r2SCAN+rVV10 run on zinc-blende cadmium(II) telluride, K interstitial defect (K_i) finished: Bader charge of the K atom (defect charge +1) = 0.70 e